elpasolite AlKCs2F6, gap: HSE06, wavelength: 193, thickness: 500 / r2SCAN with independent particles and HSE06's gap / IPA optical dielectric constant 2.19